compound  space group  system  method  remark  result
RuRh₂Pd  P4/mmm  Co_Ru, 1 in 8  GGA-PBEsol  -  density of states within about 0.4 eV of the Fermi energy 1.180 states/eV per atom; spin polarisation near the Fermi level 0.38 %; largest local spin magnetic moment μ_spin 1.117 Bohr magnetons
Nb₅GaSn₂(001) slab  C2/c  11.5 Å film  HSE  -  vacuum work function 4.02 eV
CaY3Zr2N6  C2/m  (100) surface, 14.2 Å film  HSE12s  -  vacuum work function 2.35 eV
CuHgSI(010) slab  Pna2₁  12.5 Å film  r²SCAN  -  EA 4.19 eV
IrBi₃O₇  Cmcm  S_Bi (4-fold site), 1 in 12  GGA-PBEsol  doubtful: the cell's symmetry or starting geometry may have kept it from a lower structure  cell length a 7.722 angstrom; b-axis length 10.52 angstrom; lattice parameter c 7.396 angstrom; mean dopant–neighbour distance over the 4 closest atoms 1.961 angstrom; ΔV_atom/V_atom -1.736 %
HfZrPd₄In₂  P6̄m2  -  PET-MAD-S 1.6 (machine-learned potential)  -  ΔH_f -0.70 eV atom⁻¹
TiNiPdSiGe  Imm2  -  r²SCAN  -  density of states within about 0.4 eV of the Fermi energy 0.593 states/eV per atom; E_mix (ref. TiNi₂SiGe and TiPd₂SiGe, both I4mm) 25.55 meV atom⁻¹
In₄Ga₂PAs₅  C2  Sn_In (next to 3 As and 1 P), 1 in 12  GGA-PBEsol  doubtful  energy of substitution 0.55 eV
ScIn2N3  Immm  -  LDA  -  average electron effective mass 0.14 mₑ
La4Ir2Rh  C2/m  (001) surface, 12.6 Å film  r²SCAN  -  ⟨d_NN⟩ 2.826 angstrom; height difference between the highest and lowest nuclei in the film 9.847 angstrom; minimum nearest-neighbour distance 2.754 angstrom
CoV  -  film, in (110) orientation,, about 10 Å thick, with Cu for the outermost Co  r²SCAN  doubtful  vacuum work function 4.52 eV
ordered Ta₀.₅Nb₀.₅Al  P4/mmm  Nb_Ta[0], 32-atom cell, from the pure elements  r²SCAN  -  defect formation energy -0.16 eV
WHfTeS3  Cm  -  r2SCAN+rVV10  -  mean atomic volume 22.3 Å^3/atom
Y₂Pt  Pnma  Pd_Pt, 1 in 8  HSE  -  density of states within about 0.4 eV of the Fermi energy 0.765 states/eV per atom
BaPdCl₄  Pbcn  Cu_Pd, 1 in 4  r²SCAN  -  net spin magnetization integrated over the cell 1 Bohr magnetons; largest local spin magnetic moment μ_spin 0.557 Bohr magnetons
Ta₂AlRh₅  Fmm2  close pair  HSE  doubtful: it includes the strain energy of another functional's geometry  energy change ΔE on forming the pair from isolated defects 0.806 eV
K₃BAs₂  C2/c  -  r²SCAN  -  mean atomic volume 31.1 Å^3/atom
SrPd4Si2  P42/mnm  (001) surface, 3.8 Å film  r2SCAN+SOC  -  vacuum work function 3.63 eV
tetrataenite (FeNi)  -  (110) surface, 7.0 Å film  GGA-PBEsol  -  ⟨d_NN⟩ 2.431 angstrom; height difference between the highest and lowest nuclei in the film 5.217 angstrom; minimum nearest-neighbour distance 2.422 angstrom
Cd₂ZnS₂Te  Imm2  -  GGA-PBEsol  -  average electron effective mass 0.09 mₑ
Fe3Al2Si3  P-1  Na substituting for Fe (8-fold site), 1 in 18  MGGAC  doubtful  net spin magnetization integrated over the cell 1 Bohr magnetons; largest local spin magnetic moment μ_spin 1.306 Bohr magnetons
SrPd2Ga3  P6/mmm  -  SevenNet-0 (machine-learned potential)  -  single-crystal elastic constant C44 23.07 GPa; Poisson's ratio ν_H in the Hill approximation 0.366
K₂Mo₃As₃  P6̄m2  vanadium-on-molybdenum substitution (site 2 of 2), 1 in 12  BEEF-vdW  doubtful: it includes the strain energy of another functional's geometry  energy of substitution -0.12 eV
BaCaCuAl  R3m  Ni_Al, 1 in 7  GGA-PBEsol  -  density of states within about 0.4 eV of the Fermi energy 0.874 states/eV per atom
KRh₂As₂(100) slab  I4/mmm  7.9 Å film  r²SCAN  -  ⟨d_NN⟩ 2.612 angstrom; height difference between the highest and lowest nuclei in the film 6.518 angstrom; minimum nearest-neighbour distance 2.333 angstrom
BaRhPd2Ga4  R-3m  -  r²SCAN  -  mean atomic volume 19.3 Å^3/atom
InSnSb(112̄0) slab  P3m1  6.4 Å film  r2SCAN+SOC  doubtful: it includes the strain energy of another functional's geometry  specific surface energy 0.36 J/m^2
Sc₂Ni₆Si  -  film, in (100) orientation,, about 8 Å thick (on the ordered crystal's own axes), with Co for the outermost Ni  r²SCAN  -  density of states within about 0.2 eV of the Fermi energy 0.780 states/eV per atom; spin polarisation near the Fermi level -15.79 %; largest local spin magnetic moment μ_spin 1.552 Bohr magnetons
Cd₃Zn₃Se₂Te₄  P3m1  Hg_Cd (site 1 of 3), 1 in 12  r2SCANh  -  calculated largest spacing between adjacent energy levels near the Fermi level 1.151 eV; calculated ε(lowest unoccupied) − ε(highest occupied) 1.151 eV
LiYF₄  I4₁/a  Hf_Y, 1 in 4  r2SCAN+D3(BJ)  -  net spin magnetization integrated over the cell 1 Bohr magnetons; largest local spin magnetic moment μ_spin 0.484 Bohr magnetons
Fe₄Pt(110) slab  I4/m  9.2 Å film  HSE  -  vacuum work function 3.50 eV
NaBa₃Nb₂O₉  P3̄m1  N_O (next to 2 Nb), 1 in 18  HSE  doubtful: the cell isn't fully relaxed  energy of substitution 4.25 eV